Computed values

At the LDA level, strontium zirconium nitride (SrZrN2) (R-3m, rhombohedral) (-2.4% isotropic strain within the (0001) plane) shows a volume per atom of 13.4 Å³/atom. At the SevenNet-0 (machine-learned potential) level, strontium magnesium iron hydride (SrMgFeH6) (F-43m, cubic) shows a volume per atom of 9.5 Å³/atom. According to SCAN, silver arsenide (Ag3As) (Pm-3m, cubic) has a volume per atom of 17.2 Å³/atom. At the rVV10 level, ordered Hf0.5Zr0.5SeTe (P2/m, monoclinic) (+2.4% uniaxial deformation along [001]) shows a volume per atom of 29.3 Å³/atom.